Computed values

* Ta$_{4}$NbC$_{4}$(001) slab (space group I4/m), 6.7 Å thick layer: DFT-PBEsol work function 3.7 eV
* Ag$_{2}$CuSbSe$_{4}$(100) slab (space group I$\bar{4}$2m), 14.3 Å thick layer: DFT (r2SCAN) calculated band gap 0.0 eV
* BaRh$_{2}$Zn$_{2}$(100) slab (space group I4/mmm), 11.2 Å thick layer: PET-OMat-S (machine-learned potential) specific surface energy 0.9 J/m^2
* KHO (space group P2$_{1}$/c), Cs substitutional on K, 1 of 24 replaced: hybrid DFT (HSE06) (remark: doubtful: the cells may differ in a second way, such as a distortion that only some of them made, so their differences needn't come from the stated change) substitution energy 0.4 eV